With r²SCAN, we obtain for UCoIrAlSi (P4/nmm) a largest atomic magnetic moment of 2.08 μ_B, a volume magnetization μ_0M of 0.00 T, an unsigned degree of spin polarisation at E_F of 0.0 % and a ferromagnetic stabilization energy relative to the lowest competing magnetic order of -38.1 meV per magnetic atom.
Calculations on TiUBaO₆ (P4/nmm) with r2SCAN+U yield a calculated bandgap energy of 2.1 eV.